DFT results

## TlBi2Cl7 [P-1]
r²SCAN and r²SCAN+rVV10 results
optical dielectric constant: 4.25
ionic dielectric constant: 17.5
refractive index n: 2.06
birefringence magnitude: 0.089
reflectance R (hν < E_g): 0.120
electronic polarizability: 35.4 Å³ per formula unit

## Ca2ZnAsP [Cmc2_1, orthorhombic]
r²SCAN results
optical dielectric constant: 8.79
ionic dielectric constant: 7.29
refractive index n: 2.97
birefringence magnitude: 0.042
reflectance R (hν < E_g): 0.246
electronic polarizability: 19.7 Å³ per formula unit

## CuP3O8 [C2/m]
HSE results
optical dielectric constant: 2.63
refractive index n: 1.62
birefringence magnitude: 0.059
reflectance R (hν < E_g): 0.056
electronic polarizability: 12.3 Å³ per formula unit

## BaBiO(BO3) [Pnma]
HSE results
optical dielectric constant: 3.67
refractive index n: 1.92
birefringence magnitude: 0.191
reflectance R (hν < E_g): 0.099
electronic polarizability: 12.2 Å³ per formula unit

## AlVO4 [I-4, tetragonal]
r²SCAN results
optical dielectric constant: 2.47
ionic dielectric constant: 1.98
refractive index n: 1.57
birefringence magnitude: 0.002
reflectance R (hν < E_g): 0.050
electronic polarizability: 9.60 Å³ per formula unit

## monoclinic Ba2BiSbO6
r²SCAN results
optical dielectric constant: 4.90
ionic dielectric constant: 25.1
refractive index n: 2.21
birefringence magnitude: 0.028
reflectance R (hν < E_g): 0.143
electronic polarizability: 21.2 Å³ per formula unit

## TlTmS2 [R-3m, rhombohedral]
r²SCAN and r²SCAN+rVV10 results
optical dielectric constant: 6.69
ionic dielectric constant: 15.3
refractive index n: 2.59
birefringence magnitude: 0.139
reflectance R (hν < E_g): 0.196
electronic polarizability: 15.6 Å³ per formula unit

## Ca2YSbO6 [R3, rhombohedral]
HSE results
optical dielectric constant: 3.48
refractive index n: 1.87
birefringence magnitude: 0.023
reflectance R (hν < E_g): 0.091
electronic polarizability: 14.5 Å³ per formula unit

## MgSn2O5 [Cmcm, orthorhombic]
HSE results
optical dielectric constant: 3.37
refractive index n: 1.84
birefringence magnitude: 0.036
reflectance R (hν < E_g): 0.087
electronic polarizability: 11.0 Å³ per formula unit

## MgMnSiO4 olivine
HSE results
optical dielectric constant: 2.95
refractive index n: 1.72
birefringence magnitude: 0.006
reflectance R (hν < E_g): 0.070
electronic polarizability: 7.28 Å³ per formula unit

## Cs2PdCl4 [P4/mmm, tetragonal]
r²SCAN and r²SCAN+rVV10 results
optical dielectric constant: 2.61
ionic dielectric constant: 1.75
refractive index n: 1.61
birefringence magnitude: 0.111
reflectance R (hν < E_g): 0.055
electronic polarizability: 21.0 Å³ per formula unit
measured: Cs2PdCl4 (phase not stated): refractive index = 1.556 (least principal value)

## WO3 [P212121]
r²SCAN results
optical dielectric constant: 5.35
ionic dielectric constant: 29.4
refractive index n: 2.31
birefringence magnitude: 0.300
reflectance R (hν < E_g): 0.157
electronic polarizability: 7.51 Å³ per formula unit
measured: WO3 (P21/c): electronic permittivity = 5 (300 K), refractive index = 2.3, size of the birefringence = 0.42 (single crystal, 298 K, maximum birefringence, modified Chaulnes method)